Computed values

Q: What does r2SCAN give for hexagonal Ta2Ni3Zn (P63/mmc)?
A: The Ta atomic magnetic moment μ(Ta) is 0.37 μB and the Ni atomic magnetic moment μ(Ni) is 0.27 μB.

Task: estimate the r2SCAN+U result for monoclinic Tl3Cu2CrF9 (C2/m).
Answer: Cu atomic magnetic moment μ(Cu) 0.42 μB and Cr atomic magnetic moment μ(Cr) 2.42 μB

Task: estimate the r2SCAN+rVV10 result for hexagonal TaV3Se8 (P-6m2).
Answer: Ta atomic magnetic moment μ(Ta) 0.35 μB

Task: estimate the r2SCAN+U result for cubic Ba2NiPuO6 (Fm-3m).
Answer: Ni atomic magnetic moment μ(Ni) 1.62 μB, Pu atomic magnetic moment μ(Pu) 2.23 μB and O atomic magnetic moment μ(O) -0.05 μB